DFT results

* MgCd3S4 (P-43m), Er on Cd's site: r2SCAN+rVV10 with HSE06 band edges (remark: 4f levels left out) transition level above valence band (+1/0) 2.65 eV, transition level below conduction band (+1/0) 0.04 eV